Simulation summary

CoSeBr (P-1); DFT-HSE06; computed largest Eg near the Fermi energy: 1.879 eV; computed occupied-unoccupied gap: 1.879 eV
LiSnBr3 (R3c), Al-on-Sn substitution, 1-in-8 replacement; evGW0@r2SCAN; computed largest Eg near the Fermi energy: 3.253 eV; computed occupied-unoccupied gap: 3.253 eV
Mg2PbSnSe4 (Pmm2), neutral Sn-on-Mg antisite (site 1 of 2), 32 atoms per supercell; DFT-r2SCAN; computed largest Eg near the Fermi energy: 0.557 eV; computed occupied-unoccupied gap: 0.557 eV
K2LiGaF6 (Fm-3m), Tl-on-K substitution, 1-in-6 replacement; DFT-HSE06; computed largest Eg near the Fermi energy: 6.372 eV; computed occupied-unoccupied gap: 6.372 eV
TiMnIrGe (F-43m), neutral Ge-on-Ir antisite, 32 atoms per supercell; DFT-HSE06; computed largest Eg near the Fermi energy: 0.593 eV; computed occupied-unoccupied gap: 0.593 eV; total magnetic moment per cell: 1 μB; largest local spin magnetic moment μ_spin: 0.270 μB
ZnIrF6 (R-3); r2SCAN+D3(BJ)-ATM; computed largest Eg near the Fermi energy: 2.076 eV; computed occupied-unoccupied gap: 0.510 eV
CuTiO3 (P-1), F-on-O substitution (site 3 of 3), 1-in-18 replacement; DFT-HSE06 (remark: doubtful); computed largest Eg near the Fermi energy: 0.688 eV
cubic Y2O3; GW (G0W0@HSE06); computed largest Eg near the Fermi energy: 6.080 eV; computed occupied-unoccupied gap: 6.080 eV; vs expt.: band gap 5.6 eV (cubic)